Computed values

At the ωB97X-D3(BJ) level, gaseous LaH⁺ (doublet, cation of: lanthanum monohydride) shows a La–H distance of 2.042 angstrom.
According to ωB97X-D3(BJ), gaseous LaH(vinyl)2 (name: hydridodivinyllanthanum) has a lanthanum–hydrogen distance (centre to ligand) of 2.152 angstrom, a lanthanum–carbon distance (centre to ligand) of 2.451 angstrom, a C–La–C valence angle of 115 deg and a C–La–H angle of 113 deg.